MgCd2SeTe2 (space group Cm), at 4 GPa by LDA => theoretical smallest valence-to-conduction band gap at the same k-point 1.021 eV